Simulation summary

Calculations on the gas-phase ion-pair formation e⁻ + SnMe(OH)3 → Sn(OH)3⁻ + CH3⁺ + e⁻ with r2SCAN-D4//ωB97X-D3(BJ) (remark: not checked against measurements) yield a thermodynamic energy threshold E<sub>thr</sub> at 0 K of 9.91 eV. Calculations on electron-impact ion-pair formation from gas-phase VO<sub>2</sub>(OH) yielding VO<sub>2</sub>⁺ and OH⁻ with CCSD(T)//ωB97X-D3(BJ) (remark: not checked against measurements; some of this molecule's thresholds have a large triples correction) yield a thermodynamic energy threshold E<sub>thr</sub> at 0 K of 11.39 eV.